First-principles data

Q: What does DFT (PBEsol) give for a Fe$_{\mathrm{i}}$ center in β-Si$_{3}$N$_{4}$ (P6$_{3}$/m, #176) (neutral, 2 unpaired electrons) (remark: rough, as an atom is too loosely held to be harmonic)?
A: The stretching force constant between Fe and N (the 6 nearest N) is 0.2 eV/Å².